DFT results

At the rev-vdW-DF2//r2SCAN+rVV10 level, atomic H adsorbed on amorphous SiO2 with 4.1 Si-CH3 per nm² (coverage 0.69 per nm², reacted: CH4 (with CH3 from the surface, unbound)) (remark: not checked against measurements; one small patch, and a learned potential made the glass; other products may be lower) shows a reactive adsorption energy from the gas (negative if exothermic) of -0.95 eV. According to DD-RSH-CAM, Ba on Zn's site in ZnInGaO4 in R3m has a distance from the Ba atom to its nearest neighbour, O (charge +2) of 2.35 Å, a displacement of the Ba atom from the lattice site (charge +2) of 1.00 Å, a distance from the Ba atom to its nearest neighbour, O (charge +1) of 2.32 Å, a displacement of the Ba atom from the lattice site (charge +1) of 0.26 Å, a distance from the Ba atom to its nearest neighbour, O (charge 0) of 2.33 Å and a displacement of the Ba atom from the lattice site (charge 0) of 0.22 Å. At the transition-state theory on ωB97M-V//r2SCAN+rVV10 level, tricarbonyl(cycloheptatriene)molybdenum adsorbed on OH-terminated amorphous Ta2O5 (4.7 OH nm⁻²) (1.27 nm² cell, gas at 10 Pa) (remark: not checked against measurements; one patch of a glass that a learned potential made; the slab has a lower form) shows a log10 of the equilibrium fractional coverage by the intact molecule, ignoring reactions (250 °C) of -1.9. At the DD-PBE0 level, O interstitial in amorphous In-Ga-Zn-O (In:Ga:Zn = 1:4:1) (mean over sites) (remark: a learned potential made the glass; not checked against measurements, and a related check on crystals missed) shows a transition level below conduction band (0/-2) of 1.76 eV and a transition level above valence band (0/-2) of 2.34 eV. According to ωB97M-V/SMD//B3LYP-D4 with no outer waters, the ligand exchange [Mg(H2O)6]²⁺ + C5H7O2⁻ ⇄ [Mg(C5H7O2)(H2O)4]⁺ + 2 H2O in aqueous medium (ligand, in any protonation state: acetylacetonate) (remark: this method missed its lab check; the method's mean absolute error on like measurements is 8.1 log units) has a log10 of the binding constant at 25 °C of 12.5 and a standard Gibbs energy of reaction at 25 °C of -71.2 kJ/mol. At the RPBE//r2SCAN+rVV10 level, the reaction H* + H* → H2(g) (recombinative desorption) at the two atoms of one dimer (Si-H and Si-H) on otherwise clean Si(001)-2×1 under −1.5% in-plane strain (2.29 nm² cell) (remark: not checked against measurements) shows a reaction energy (to the separated products) of 1.63 eV, a reaction energy (to the adsorbed products, before desorption) of 1.65 eV and a desorption energy of the gaseous product of -0.02 eV. At the HSE06-D3//r2SCAN+rVV10 level, CF adsorbed on the fluorinated α-Al2O3(0001) surface with a bridging F density of 15.3 nm⁻² (coverage 0.73 per nm², intact) (remark: not checked against measurements; at best metastable, as a reacted form is lower in r2SCAN+rVV10) shows an adsorption energy (negative if bound) of -0.14 eV. At the rev-vdW-DF2 level, the dissociation of adsorbed CCHCHCHCHCC into adsorbed CCHCHCCHCC and H on Mo(110) (remark: this method missed its lab check) shows an activation barrier from the adsorbed reactant of 0.60 eV. According to DD-PBE0, F on O's site in amorphous In-Ga-Zn oxide (In:Ga:Zn = 1:3:2) (at an O site originally bonded to Ga at 1.79 Å, Zn at 1.94 Å, Zn at 2.10 Å, In at 2.41 Å) (remark: a learned potential made the glass; not checked against measurements; one site in one model; the ion has left its site, so it's more like an interstitial near a neutral vacancy) has a transition level below conduction band (+1/-1) of 0.13 eV. At the rev-vdW-DF2//r2SCAN+rVV10 level, the removal of one surface atom as CH2(g) on diamond(100) slab with H surface coverage of 23.7 atoms per square nanometre, built from the bare (2×1) surface with symmetric dimers (1.01 nm² cell) (remark: not checked against measurements; a rebuilt layer, which a real surface needn't reach; an upper bound; r2SCAN+rVV10's magnetism here may be an artefact) shows a removal energy (at the easiest site found, with any ligands taken from the surface) of 4.50 eV. According to rev-vdW-DF2, cyclic surface species [C(C(C)(CH2))CH(O)CC(C)CHCH] on Ru(0001) has a shortest bond from adsorbate C to surface Ru of 1.94 Å, a shortest bond from adsorbate O to surface Ru of 1.98 Å, a longest C-C bond length within the adsorbate of 1.57 Å and a C-O bond length within the adsorbate of 1.40 Å. According to HSE06 on r2SCAN+rVV10 geometries, a polar o-phase (Pca21) HfO2 (100) film with 6 layers of metal ions and vacuum on both sides (polar axis c, with 1 × (O added as a peroxide) on each face per 25 Å² cell) (remark: this method missed its lab check; the k-mesh can miss a band edge) has an ionisation energy (from the bulk band edge, mean of both faces) of 8.59 eV. At the LDA on rescaled PBEsol geometries level, the step along [1-11] on the (110) surface of RuAl (ruthenium monoaluminide) in Pm-3m (unreconstructed, one layer high, from the vicinal (4 3 -1) surface with terraces 8.5 Å wide) (remark: the same calculation in r2SCAN+rVV10 missed its lab check) shows a step formation energy per period of 838 meV and a step formation energy per length of 163.4 meV/Å. At the PBEsol on r2SCAN geometries level, an extra Mo atom in fluorosilicate glass (SiOF) with 7% F (charge +3, Fermi level at mid-gap, mean over cells' lowest sites) (remark: not checked against measurements; the glass is a bond-switching model) shows a solution energy (against bulk Mo) of 9.10 eV and a solution energy (against a free Mo atom) of 1.98 eV. At the PBEsol level, Ca-Hf co-doped wurtzite Al0.75Sc0.25N with 2.08% Ca and 2.08% Hf on the cation sites (stress-free, one quasi-random Al34Sc12HfCaN48 cell) (remark: the same calculation in r2SCAN+rVV10 missed its lab check) shows an electromechanical coupling kt² of 18.0 %. According to r2SCAN-D4//ωB97X-D3(BJ), the gas-phase ion-pair formation e⁻ + SiMe2(OEt)2 → SiMe2(OEt)⁺ + OEt⁻ + e⁻ (remark: not checked against measurements) has a thermochemical threshold energy at 0 K of 9.31 eV. At the r²SCAN level, an arsenic interstitial defect (As_i) in MgO (magnesia) in Fm-3m (remark: this charge state isn't settled) shows a Bader charge of the As atom (defect charge +3) of 1.65 e, a Bader charge of the As atom (defect charge +1) of 0.25 e and a Bader charge of the As atom (defect charge -1) of -1.01 e. At the transition-state theory on optB88-vdW//r2SCAN+rVV10 level, the reaction [C2H5O]* + Hf(OtBu)4 → OtBu* + [C2H5O]Hf(OtBu)3 (Hf(OtBu)4 = tetrakis(tert-butoxo)hafnium) at a full inhibitor layer of ethanol (bound by EtOH → C2H5O* + ½ H2; 6.7 per nm²), less one molecule per cell, on bare W(110) slab (1.48 nm² cell, gas at 10 Pa) (remark: not checked against measurements; from a constrained structure, not a true saddle; the final products' energy is unknown; the reference layer relaxed to a lower form; with estimated vibrations) shows a log10 of the net rate per site in s⁻¹, ignoring competing reactions (150 °C) of -49.0, a log10 of the net rate per site in s⁻¹, ignoring competing reactions (250 °C) of -41.0 and a log10 of the net rate per site in s⁻¹, ignoring competing reactions (350 °C) of -35.6. According to HSE06 at r2SCAN's lattice, the titanium–hydrogen complex (Ti_Si–H_i) in beta-trisilicon tetranitride (charge -2, Cs symmetry, local vibrational mode: the 2nd highest of 7) has a harmonic wavenumber (84-site cell, one k-point) of 1638 cm-1. According to PBE0-D3(BJ), the gas-phase reaction Nb(CH3O)5 → Nb(CH3O)3(HCHO) + CH3OH has a magnitude of the transition state's imaginary frequency of 1298 cm-1, a C-H distance in the transition state (breaking bond) of 1.41 Å, a Nb-O distance in the transition state (breaking bond) of 2.217 Å and a O-H distance in the transition state (forming bond) of 1.287 Å. According to r2SCAN with semicore states, a Zn atom (bonded to 4 O at 1.91 to 2.07 Å) in amorphous InGaZnO_x (In/Ga/Zn molar ratio 2/2/1) (defect-free, quenched sample 8) (remark: such values missed their lab check; a learned potential made the glass) has a quadrupole coupling C_Q of ⁶⁷Zn of 19.8 MHz. According to ωB97M-V//ωB97X-D3(BJ), e + W(NH2) → W+ + NH2- + e (ion-pair production, gas phase) (remark: not checked against measurements; a ground state's spin is unsure) has a thermochemical threshold energy at 0 K of 10.87 eV. At the PBE0-D3(BJ)//ωB97X-D3(BJ) level, gaseous LaI3 (name: lanthanum triiodide) (remark: not checked against measurements) shows an adiabatic ionization energy (the cation is rearranged) of 8.51 eV and an adiabatic electron affinity of 1.87 eV. According to HSE06 on r2SCAN geometries, an O atom (bonded to 1 In and 2 Ga; 3.71 Å from the defect) at an O vacancy (charge +2; the missing O was bonded to 1 In and 3 Ga; nearest metals In at 2.0 Å, Ga at 2.2 Å, Ga at 2.4 Å, Ga at 2.8 Å and Ga at 3.3 Å) in amorphous oxide of In and Ga in the atomic ratio 1:5 (remark: such values missed their lab check; a learned potential made the glass; includes a lasting rearrangement of the glass) has a quadrupole coupling C_Q of ¹⁷O of 5.23 MHz. According to detailed balance with unit sticking on optB88-vdW//rev-vdW-DF2, surface-bound MoI3 on (10-11)-oriented hexagonal MoSi2 with silicon termination (remark: the same calculation in rev-vdW-DF2 missed its lab check on binding energies; the surface itself rearranges; some starts fell apart, so it may be short-lived) has a log10 of the desorption rate constant in s⁻¹ (200 °C) of -26.4, a log10 of the desorption rate constant in s⁻¹ (300 °C) of -18.6 and a log10 of the desorption rate constant in s⁻¹ (400 °C) of -13.1. According to r²SCAN, wurtzite AlN with Ca on 8.33% of the cation sites and Ti on 8.33% of the cation sites ((0001) film at -1% biaxial strain, one quasi-random Al40Ca4Ti4N48 cell, single domain) (remark: not checked against measurements) has an elastic constant C11 of 351 GPa, an elastic constant C12 of 149 GPa, an elastic constant C13 of 118 GPa, an elastic constant C33 of 322 GPa and an elastic constant C44 of 98 GPa. According to r2SCAN+rVV10, the band of the skeletal bend at N bonded to two C and Hf (mixed with the skeletal bend at Hf bonded to three N and O; rock of CH3 bonded to C; 2 modes per cell) at the reacting site after the step O-H* + Hf(NEtMe)4 → O-Hf(NEtMe)3* + HNEtMe on OH/H-terminated Ge(100)-(2×1) (one of each per dimer, all OH on the same side of the dimer row) (1.3 nm² cell) (remark: the product may have lower forms) has a harmonic wavenumber (intensity-weighted mean) of 447 cm-1 and a harmonic wavenumber with D in place of H of 397 cm-1. At the ωB97M-V/SMD//B3LYP-D4 level, the third transition state in the aqueous cleavage of the Si-Si bond of SiH(GeH3)2-SiH3 (a cluster model of SiGe) by OH⁻ (3 further explicit waters, etchant at 1 mol/L, associative path; at this point: H transfer) shows an intrinsic atomic orbital charge on the central Si of 0.74 e and an intrinsic atomic orbital charge on the leaving Si of -0.09 e. According to B2GP-PLYP-D3(BJ)//ωB97X-D3(BJ), the gas-phase dissociation Ru(CO)3(CNMe) → Ru(CO)2(CNMe) + CO (CNMe: methyl isocyanide) (remark: not checked against measurements) has a bond dissociation energy at 0 K of 1.87 eV. At the one-shot HSE06 on r2SCAN+rVV10 orbitals and geometries level, a free-standing (-111) film of 5 cation layers cut from monoclinic (P21/c) ZrO2 (with 1 H2O taken up on each face per 44 Å² cell) (remark: this method missed its lab check; sensitive to the arrangement of H; the k-mesh can miss a band edge) shows an ionisation energy (from the bulk band edge, mean of both faces) of 7.22 eV. According to LDA, Sr-doped polar orthorhombic ZrO2 (Pca2₁) with Sr on 3.12% of cation sites and charge-compensating vacancies on 1.56% of O sites (clamped to the polar phase's (111) plane at -2% biaxial strain, in its own lowest orientation, one quasi-random Zr31SrO63 cell) (remark: not checked against measurements) has a shortest edge of the pseudocubic cell of 4.987 Å, a middle edge of the pseudocubic cell of 5.020 Å and a longest edge of the pseudocubic cell of 5.180 Å. At the HSE06 level, Al substituting for Hf in a TaN(001)/monoclinic HfO2(001)/TaN(001) stack (8.8 Å from the electrode's outer plane at interface 2, in the monoclinic HfO2, at a site bonded to 7 O, 7.5×10¹³ per cm²) (remark: one site in one model; far spins add noise; a hybrid's energy for a metal is a doubtful reference; not checked against measurements) shows a formation energy at the electrode's Fermi level (against fcc Al and hcp Hf) of 1.46 eV.